Simulation summary

Calculations on Be on Ga's site next to Ca on Ga's site in wurtzite GaN (space group P63mc) (charge -1, spin 1/2, about C1 symmetry, nucleus: Ga with 4 N at 1.94 to 1.96 Å, 4.46 Å from the atom with the most spin) with hybrid DFT (HSE06) (remark: the isotropic part lacks core polarization) yield a ⁶⁹Ga A-tensor eigenvalue of least magnitude of 15.1 MHz, an intermediate-magnitude principal value of the ⁶⁹Ga hyperfine tensor of 15.2 MHz and a ⁶⁹Ga A-tensor eigenvalue of largest magnitude of 35.7 MHz. With hybrid DFT (HSE06), we obtain for Mo on Ga's site in beta-Ga2O3 (space group C2/m) (charge +2, spin 1/2, on the Ga site with 6 O at a mean 2.00 Å, about Cs symmetry, nucleus: Ga with 4 O at 1.82 to 1.91 Å, 3.52 Å from the atom with the most spin, mean of 2 alike) (remark: the isotropic part lacks core polarization) a ⁶⁹Ga A-tensor eigenvalue of least magnitude of 8.17 MHz, an intermediate-magnitude principal value of the ⁶⁹Ga hyperfine tensor of 8.28 MHz and a ⁶⁹Ga A-tensor eigenvalue of largest magnitude of 10.6 MHz.